- Al2AuPt (Fm-3m): DFT (PBEsol) lowest zone-centre optic mode frequency (negative when imaginary) 69.69 1/cm
- ZnMg3Te4 (P-43m): DFT (PBEsol) (remark: without LO-TO splitting) highest optical phonon frequency at Γ 272 1/cm
- LaCoSn5 (P4/mmm): HSE06 hybrid DFT cell volume per atom 23.7 Å3/atom
- AgGeSb (P2_13): TPSS (remark: doubtful: it includes the strain energy of another functional's geometry) formation energy from the elements 0.25 eV atom⁻¹
- Cu2Al3GaO8 (R-3m): DFT (PBEsol) net spin moment 0.14 Bohr magnetons per atom
- RbCdInBr6 (P312): SevenNet-l3i5 (machine-learned potential) compression modulus 12 GPa
- Ge2Si (P3m1), (0001) biaxial strain, ε = -1.5%: HSEsol calculated energy band gap 0.88 eV
- Fe3Ge (Pm-3m), -3% strain applied along the [111] axis: DFT-LDA net spin moment 1.36 Bohr magnetons per atom [measured: unstrained Fe3Ge (cubic L1_2 (ε1), Pm-3m): saturation moment per atom 1.65 μB (0 K)]